Formula; Space group; System; Method; Result
4H-tin disulfide; -; -1% isotropic strain within the (0001) plane; DFT-LDA; "energy relative to the unstrained cell 2.053 meV/atom; mean in-plane stress, positive in tension -1.534 GPa"
CuCdSr4P2As2; Pm; -; r2SCAN meta-GGA; lowest optical phonon at the zone centre (negative if imaginary) 48.40 cm⁻¹
Pd5MgAs; P4/mmm; -; DFT (PBEsol); energy of formation -0.52 eV per atom
Rh4As4Se3S; Cm; -; MACE-MPA-0 (machine-learned potential); volume 18.4 Å³ per atom